Hf2Ge [I4/mcm, #140] (-1.5% uniaxial strain along [110]) was studied in HSE06, where its atomic volume equals 19.2 A^3/atom.

Within HISS, PdNi5B2 [Immm, #71] is found to have an atomic volume of 10.0 A^3/atom.

Within PBEsol, CrTa4NbC6 [P2/m, #10] is found to have an atomic volume of 10.6 A^3/atom.

Within mBEEF, In6P4AsSb [P3m1] (at 3 GPa) is found to have an atomic volume of 26.4 A^3/atom.

GaAl5As4Sb2 [P3m1] was studied in HSE06, where its atomic volume equals 24.9 A^3/atom.

Within PBEsol, FeMnO3 [P21/m] (at 4 GPa) is found to have an atomic volume of 9.8 A^3/atom.

Sc3TiSn2N2 [P3m1, #156] (+0.8% biaxial strain in the (0001) plane) was studied in PBEsol, where its atomic volume equals 16.0 A^3/atom.

Within PBEsol, Ir5Pd [P4/mmm, #123] is found to have an atomic volume of 14.1 A^3/atom.